Calculated properties

HgBH$_{4}$ in P4$_{2}$/mnm, no. 136 was studied in r2SCAN+rVV10, where its formation energy per atom equals 0.10 eV/atom.
SrMg4O5 in I4 was studied in r2SCAN+rVV10, where its formation energy per atom equals -2.83 eV/atom.
Within r2SCAN+rVV10, BaWC2 in P1 is found to have a density of 7.49 g/cc, an energy above the lowest-energy combination of other phases of 189 meV atom⁻¹, an E$_{coh}$ per atom of 6.48 eV/atom and a N(E$_{F}$) of 0.33 per eV per atom.
Within r2SCAN, Ca$_{5}$CdNiSe$_{7}$ in R3m, no. 160 is found to have a stabilisation energy of spiral magnetic order with respect to the lowest-energy collinear order of 1.5 meV per magnetic atom, a spin rotation per unit length along the spiral propagation direction of 238 ° per nm, a pitch length of the magnetic spiral of 15 Å and a canting angle from collinear alignment of the spin spiral's closest spins that rotate relative to each other of 83 deg.
Ag2SiO3 in Aem2 was studied in r2SCAN, where its net spin moment equals 0.00 μB/atom.
Within r2SCAN+rVV10, MnFeSnSe$_{3}$ in R3m, no. 160 is found to have a formation energy per atom of -0.49 eV/atom.
RhTaMoO7 in P21 was studied in r2SCAN+rVV10, where its net spin moment equals 0.00 μB/atom.
Within r2SCAN+U+rVV10, ZnNiSb$_{2}$O$_{5}$ in P$\bar{1}$, no. 2 is found to have a formation energy per atom of -1.43 eV/atom.